Computed values

formula, space group, functional, energy gain upon hole self-trapping [eV], depth of the hole polaron level [eV]
elpasolite Cs2NaBiCl6, -, r2SCAN+rVV10, 0.63, 1.46
NaSn2F9, "P-3c1, No. 165", r²SCAN, 1.86, 4.68
Ba8Ti4O15(O2), "P1, No. 1", r²SCAN, 1.17, 2.46
LiSc8(NH)(NH2)3F20, "P1, No. 1", r²SCAN, 1.57, 3.07